Computed values

* Pu3BrCl7 (P3m1): r2SCAN+rVV10 magnitude of the Pu spin magnetic moment with spin-orbit coupling 4.80 μB, net spin magnetic moment including spin–orbit interaction 15.57 μB per formula unit
* CsTlBe2F8 (C2/m): r2SCAN CBM effective mass 1.60 m₀